DFT results

1. Ti2Ge2N in No. 166: r²SCAN mass density 6.07 g/cc, E_coh per atom 5.32 eV atom⁻¹, density of states at the Fermi energy 0.559 per eV per atom
2. TaZnGa2 in No. 123: GGA-PBEsol mass density 10.60 g/cc, E_hull (compound itself excluded from the hull) 98 meV per atom, density of states at the Fermi energy 0.47 per eV per atom
3. ErRh2Si3 in No. 191: GGA-PBEsol mass density 8.22 g/cc, density of states at the Fermi energy 0.46 per eV per atom
4. Ag24RuSb7O32 in No. 5: r²SCAN mass density 7.59 g/cc, E_hull (compound itself excluded from the hull) 7 meV per atom, E_coh per atom 3.62 eV atom⁻¹
5. K3PtO4 in No. 139: r²SCAN mass density 4.45 g/cc, E_hull (compound itself excluded from the hull) -15 meV per atom, E_coh per atom 3.68 eV atom⁻¹
6. Rb2Y6ThHf3O18 in No. 11: r²SCAN+rVV10 mass density 6.77 g/cc, E_coh per atom 7.18 eV atom⁻¹
7. Ra2Nb2O7 in No. 36: r²SCAN+rVV10 mass density 7.24 g/cc, E_hull (compound itself excluded from the hull) 26 meV per atom, E_coh per atom 6.47 eV atom⁻¹
8. MgHgZn2Te4 in No. 121: r²SCAN+rVV10 mass density 5.81 g/cc, E_hull (compound itself excluded from the hull) 18 meV per atom, E_coh per atom 2.54 eV atom⁻¹
9. cubic CsSnCl3: r²SCAN mass density 3.45 g/cc, E_hull (compound itself excluded from the hull) 27 meV per atom, E_coh per atom 3.20 eV atom⁻¹; vs measured: CsSnCl3 (monoclinic, P21/c): density = 3.46 g/cm³ (single crystal, X-ray density)
10. Cs17Pr18AgS36 in No. 156: HSEsol mass density 4.54 g/cc, E_hull (compound itself excluded from the hull) 5 meV per atom
11. Pd5RhTe4 in No. 1: r²SCAN mass density 8.93 g/cc, E_hull (compound itself excluded from the hull) 44 meV per atom, E_coh per atom 3.85 eV atom⁻¹, density of states at the Fermi energy 0.44 per eV per atom
12. Mg13TeS12 in No. 12: r²SCAN mass density 2.89 g/cc, E_coh per atom 3.90 eV atom⁻¹
13. RhPd4Ga2Al4 in No. 164: r²SCAN mass density 7.86 g/cc, E_hull (compound itself excluded from the hull) 58 meV per atom, E_coh per atom 4.59 eV atom⁻¹, density of states at the Fermi energy 0.43 per eV per atom
14. pyrochlore La2Ti2O7 in Fd-3m: r²SCAN mass density 5.69 g/cc, E_hull (compound itself excluded from the hull) 62 meV per atom, E_coh per atom 6.95 eV atom⁻¹; vs measured: La2Ti2O7 (P21): density = 5.6 g/cm³
15. LiSbTe2 in No. 164: r²SCAN+rVV10 mass density 5.65 g/cc, E_hull (compound itself excluded from the hull) 27 meV per atom, E_coh per atom 2.85 eV atom⁻¹
16. Fe2N in Pnnm: r²SCAN mass density 6.95 g/cc, E_hull (compound itself excluded from the hull) 109 meV per atom, E_coh per atom 4.71 eV atom⁻¹, density of states at the Fermi energy 0.54 per eV per atom; vs measured: Fe2N (phase not stated): density = 7.08 g/cm³ (X-ray density)